Calculated properties

Calculations on monoclinic WZr3Si3Ge [Pm] with r²SCAN yield an electronic density of states near the Fermi level (within about 0.2 eV) of 0.496 states/eV per atom.
With HSE, we obtain for hexagonal LaCu2Ga3 [P6/mmm] (+1.6% (10-10) biaxial strain) an electronic density of states near the Fermi level (within about 0.2 eV) of 0.239 states/eV per atom, a strain energy Es of 4.371 meV atom⁻¹ and an average in-plane stress (tensile positive) of 2.575 GPa.
Calculations on L21 Co2MnSn with LDA yield an electronic density of states near the Fermi level (within about 0.2 eV) of 0.340 states/eV per atom, a Fermi velocity averaged over the Fermi surface of 5.087 10⁵ m/s, a spin polarization near EF of 67.57 % and a largest on-site spin moment of 3.012 μ_B. In the lab, Co2MnSn (Fm-3m) shows an ordered moment of 4 μB (L2_1, for Mn).
Calculations on cubic TiMo2Al [F-43m] with LDA yield an electronic density of states near the Fermi level (within about 0.2 eV) of 1.045 states/eV per atom and a Fermi velocity averaged over the Fermi surface of 2.565 10⁵ m/s.
Calculations on hexagonal Hf6PtAl2 [P-62m] (-2% (11-20) biaxial strain) with optB86b-vdW yield an electronic density of states near the Fermi level (within about 0.2 eV) of 0.845 states/eV per atom.
With r2SCAN+D3(BJ), we obtain for HfZr2Cu [P4/mmm] an electronic density of states near the Fermi level (within about 0.2 eV) of 0.735 states/eV per atom and a Fermi velocity averaged over the Fermi surface of 2.929 10⁵ m/s.
Calculations on tetragonal BaMg2AgAu [I4mm] with HISS+SOC yield an electronic density of states near the Fermi level (within about 0.2 eV) of 0.430 states/eV per atom.
Calculations on hexagonal YIn3 [P6_3/mmc] with MS0 (remark: doubtful) yield an electronic density of states near the Fermi level (within about 0.2 eV) of 0.383 states/eV per atom.
With r²SCAN, we obtain for tetragonal CaIrSn [P4/nmm] (+3% (001) biaxial strain) an electronic density of states near the Fermi level (within about 0.2 eV) of 0.551 states/eV per atom, a strain energy Es of 20.81 meV atom⁻¹ and an average in-plane stress (tensile positive) of 4.480 GPa.
With HISS, we obtain for monoclinic NbW4Mo [C2/m] an electronic density of states near the Fermi level (within about 0.2 eV) of 0.273 states/eV per atom.
With optB88-vdW, we obtain for rhombohedral TiZrGeSe6 [R3] an electronic density of states near the Fermi level (within about 0.2 eV) of 0.383 states/eV per atom.
With SG4, we obtain for cubic V2WRu [Fm-3m] (at 3 GPa) an electronic density of states near the Fermi level (within about 0.2 eV) of 0.558 states/eV per atom and a Fermi velocity averaged over the Fermi surface of 3.361 10⁵ m/s.
Calculations on tetragonal YCo2Ge2 [I4/mmm] (-3% (001) biaxial strain) with BEEF-vdW yield an electronic density of states near the Fermi level (within about 0.2 eV) of 0.491 states/eV per atom, a strain energy Es of 19.03 meV atom⁻¹ and an average in-plane stress (tensile positive) of -6.928 GPa.
Calculations on tetragonal Mn2FeZn [P4/mmm] with PBEsol+SOC yield an electronic density of states near the Fermi level (within about 0.2 eV) of 0.795 states/eV per atom, a largest on-site spin moment of 2.240 μ_B and a maximum magnitude of the site-projected orbital moment of 0.028 μ_B.
With TASK, we obtain for tetragonal ordered ZrIn0.5Al0.5 [P4/mmm] (-0.5% (100) biaxial strain) an electronic density of states near the Fermi level (within about 0.2 eV) of 0.573 states/eV per atom and a Fermi velocity averaged over the Fermi surface of 4.631 10⁵ m/s.
With r2SCAN+D3(BJ), we obtain for rhombohedral Ba2CuZn [R3m] an electronic density of states near the Fermi level (within about 0.2 eV) of 0.861 states/eV per atom, a Fermi velocity averaged over the Fermi surface of 3.797 10⁵ m/s, a Voigt–Reuss–Hill shear modulus of 5.15 GPa, a Young's modulus E in the Hill approximation of 13.91 GPa, an elastic modulus C11 of 29.66 GPa and an elastic modulus C12 of 16.54 GPa.
Calculations on tetragonal BaSc2Ag3 [P4/mmm] (lattice fixed to that of BaY2Ag3) with vdW-DF2 yield an electronic density of states near the Fermi level (within about 0.2 eV) of 1.110 states/eV per atom.
Calculations on tetragonal TiGe [P4/mmm] with GGA-PBEsol yield an electronic density of states near the Fermi level (within about 0.2 eV) of 0.578 states/eV per atom and a Fermi velocity averaged over the Fermi surface of 4.117 10⁵ m/s.
With rev-vdW-DF2, we obtain for trigonal AuPd [P3m1] an electronic density of states near the Fermi level (within about 0.2 eV) of 1.068 states/eV per atom and a Fermi velocity averaged over the Fermi surface of 3.216 10⁵ m/s.
Calculations on ScZrRhCu [F-43m] (+1.5% biaxial strain in the (001) plane) with r²SCAN yield an electronic density of states near the Fermi level (within about 0.2 eV) of 0.700 states/eV per atom, a Fermi velocity averaged over the Fermi surface of 4.137 10⁵ m/s, a strain energy Es of 3.866 meV atom⁻¹ and an average in-plane stress (tensile positive) of 2.365 GPa.
With SOGGA11, we obtain for D022 VPt3 [I4/mmm] (under uniaxial strain of +1.5% in the [110] direction) an electronic density of states near the Fermi level (within about 0.2 eV) of 0.992 states/eV per atom, a Fermi velocity averaged over the Fermi surface of 2.830 10⁵ m/s, a largest on-site spin moment of 0.000 μ_B, a strain energy Es of 3.120 meV atom⁻¹ and a uniaxial normal stress (compression negative) of 4.641 GPa. Experiment gives unstrained VPt3 (phase not stated) an ordered moment of 1 μB (for V, 1.7 K, atomically ordered).
Calculations on tetragonal ScAl2Si [I4/mmm] with HSE yield an electronic density of states near the Fermi level (within about 0.2 eV) of 0.234 states/eV per atom, a Fermi velocity averaged over the Fermi surface of 9.252 10⁵ m/s, a Voigt–Reuss–Hill shear modulus of 75.26 GPa, a Young's modulus E in the Hill approximation of 179.0 GPa, an elastic modulus C11 of 176.2 GPa and an elastic modulus C12 of 107.1 GPa.
Calculations on trigonal Cu2Ga3 [P-3m1] (lattice fixed to that of Cu2Al3) with PBEsol+D3(BJ) yield an electronic density of states near the Fermi level (within about 0.2 eV) of 0.340 states/eV per atom.
Calculations on rhombohedral Zr2PdAl3 [R-3m] with HISS yield an electronic density of states near the Fermi level (within about 0.2 eV) of 0.524 states/eV per atom.